r2SCAN+rVV10 run on Ti2CoGa3 [P63/mmc], (10-10) surface, 13.0 Å film finished: density of states within about 0.2 eV of the Fermi level = 0.512 states/eV per atom, spin polarisation near the Fermi level = 8.22 %, largest spin moment on one atom = 1.065 μB
GGA-PBEsol run on tetragonal samarium ruthenium silicide SmRu2Si2(100) surface [No. 139], 4.2 Å slab finished: density of states within about 0.2 eV of the Fermi level = 2.324 states/eV per atom, spin polarisation near the Fermi level = 70.01 %, largest spin moment on one atom = 5.427 μB
GGA-PBEsol run on MgPd2Cu, (110) film, about 11 Å thick, with Au for the outermost Cu finished: density of states within about 0.2 eV of the Fermi level = 0.252 states/eV per atom
r²SCAN run on hexagonal Mn-Ni compound Mn3Ni [No. 194] finished: density of states within about 0.2 eV of the Fermi level = 0.614 states/eV per atom
r2SCAN+SOC run on rhombohedral Pt-Ag compound Pt3Ag2(10-11) surface [No. 166], 4.8 Å slab finished: density of states within about 0.2 eV of the Fermi level = 0.852 states/eV per atom
r²SCAN run on tetragonal YRh2B2C [No. 139] finished: density of states within about 0.2 eV of the Fermi level = 0.316 states/eV per atom
HSE run on Nb2Pt, (101) film, about 12 Å thick, with Hf for the outermost Nb finished: density of states within about 0.2 eV of the Fermi level = 0.748 states/eV per atom
GGA-PBEsol run on rhombohedral Ru-Pt compound Ru6Pt(10-11) surface [No. 166], 9.3 Å slab finished: density of states within about 0.2 eV of the Fermi level = 1.399 states/eV per atom
r²SCAN run on hexagonal Mg-Y-Sc compound Mg3YSc3(0001) surface [No. 176], 5.2 Å slab finished: density of states within about 0.2 eV of the Fermi level = 1.911 states/eV per atom
HSE run on cubic calcium magnesium nitride Ca6Mg2N(111) surface [No. 225], 11.8 Å slab finished: density of states within about 0.2 eV of the Fermi level = 0.743 states/eV per atom
GGA-PBEsol run on hexagonal La-Ag-Sn compound LaAg2Sn(10-10) surface [No. 194], 12.4 Å slab finished: density of states within about 0.2 eV of the Fermi level = 0.618 states/eV per atom
r2SCAN+rVV10 run on cubic Mg-Y-Ni-Cu compound MgYNiCu [No. 216] finished: density of states within about 0.2 eV of the Fermi level = 0.652 states/eV per atom, mean Fermi velocity = 5.654 10⁵ m/s
HSE run on tetragonal AgSO4(100) surface [No. 82], 8.8 Å slab finished: density of states within about 0.2 eV of the Fermi level = 0.368 states/eV per atom
r2SCAN+SOC run on ε-Cu3Sn [Pmmn] finished: density of states within about 0.2 eV of the Fermi level = 0.259 states/eV per atom
HSEsol run on SrY4Se5 [C2/m], (100) surface, 11.8 Å film finished: density of states within about 0.2 eV of the Fermi level = 0.336 states/eV per atom
HSE run on tetragonal Mn-Pd-Ga compound MnPd3Ga2 [No. 123] finished: density of states within about 0.2 eV of the Fermi level = 0.320 states/eV per atom, spin polarisation near the Fermi level = -11.66 %, largest spin moment on one atom = 4.436 μB